Simulation summary

When an O atom (bonded to 2 In and 2 Zn; 3.40 Å from the defect) at an O vacancy (charge +2; the missing O was bonded to 2 In and 1 Ga; nearest metals In at 2.5 Å, Ga at 3.0 Å, In at 3.0 Å, Zn at 3.1 Å and In at 3.3 Å) in amorphous InGaZnO4 of low density (5.53 g/cm³) is calculated with HSE06 on r²SCAN geometries (remark: such values missed their lab check; a learned potential made the glass), the ¹⁷O NMR quadrupolar coupling parameter C_Q is 2.42 MHz.